Simulation summary

Cu2RhO2F (C2/m) by DFT (r2SCAN) => cell volume per atom 12.2 Å3/atom
Al1 Fe1 La1 (P4/nmm, tetragonal) by r2SCAN+rVV10 => mass density 5.66 g/cm³, decomposition energy ΔEd (compound minus competing phases) 274 meV/atom, cohesive energy Ec 4.33 eV/atom, electronic DOS g(EF) 0.65 per eV per atom
As2 Cd1 Pb2 (R-3m, rhombohedral) by r2SCAN+rVV10 => net magnetization 0.00 μB per atom
As2 Ge2 Te5(0001) (P-3m1, trigonal) by r2SCAN+D4 => γ_surf 0.13 J m⁻²